r²SCAN+rVV10 gives the etch step *Ga + *OH + HF(g) + HF(g) → *Ga-F + HF(g) + H2O(g) (HF turning OH into H2O, with a second HF as the proton's relay) on GaAs(110), with one OH on each top Ga and one H on each top As (1.35 nm² cell) (remark: the surface is metastable, as it has a lower form) a gallium-fluorine distance in the transition-state geometry, for the bond that forms of 3.08 angstrom, a fluorine-hydrogen distance in the transition-state geometry, for the bond that forms of 1.25 angstrom, an oxygen-hydrogen distance in the transition-state geometry, for the bond that forms of 1.06 angstrom, a F-H interatomic distance at the saddle point, shorter of two bonds the reaction breaks of 1.05 angstrom, a r‡(F-H), longer of two cleaved bonds of 1.32 angstrom and an O-Ga separation at the saddle point (bond broken in the reaction) of 1.91 angstrom.
r²SCAN+rVV10 gives the etch step *Ga + *OH + HF(g) + NH3(g) → *Ga-F + H2O(g) + NH3(g) (HF turning OH into H2O, with NH3 as the proton's relay, with its F going to Ga) on OH-terminated a-InGaZnO$_{4}$, 6.9 OH/nm² (1.16 nm² cell) (remark: one patch of a glass that a learned potential made; the saddle covers only a later part of the step; the surface is metastable, as it has a lower form) a gallium-fluorine distance in the transition-state geometry, for the bond that forms of 2.26 angstrom, a nitrogen-hydrogen distance in the transition-state geometry, for the bond that forms of 1.02 angstrom, an oxygen-hydrogen distance in the transition-state geometry, for the bond that forms of 1.14 angstrom, a F-H separation at the saddle point (bond broken in the reaction) of 1.92 angstrom, a N-H separation at the saddle point (bond broken in the reaction) of 1.37 angstrom and an O-Ga separation at the saddle point (bond broken in the reaction) of 1.87 angstrom.
r²SCAN+rVV10 gives the etch step *GaF3 + HF(g) → *GaF3-F + H (on 1 O) (HF splitting its H-F bond) on fluorinated β-Ga2O3(010), with 2.9 terminal F and 8.7 bridging F per nm² (1.37 nm² cell) (remark: the surface is metastable, as it has a lower form) a Ga-F distance at the transition state (a bond that the reaction forms) of 1.89 Å, a scissile F–H bond length in the transition structure of 1.16 angstrom and a lower-bound value of the transition structure's imaginary frequency of 889 cm^-1.